Calculated properties

Task: estimate the PBEsol ΔSCF on r2SCAN+rVV10 geometries result for a Sb atom (in ClSb; bonded to Cl, and to O of the surface) of the adsorbed product of the step O-SbCl2* + H → O-SbCl* + HCl (earlier: SbCl3 binds at O-H and loses Cl as HCl) on α-cristobalite SiO2(101) with 4.9 single silanols per nm² (coverage 0.61 per nm²) (remark: its lab check passed, but had no case like this; its calibration, in a metal, may not carry over; the product may have lower forms; less sure, as electrons probably drifted into a level that the hole pulls down; about the mean of a spin-split line).
Answer: core-level Sb 3d5/2 binding energy (from the vacuum level of the adsorbate-free surface, calibrated to one measured line) 536.15 eV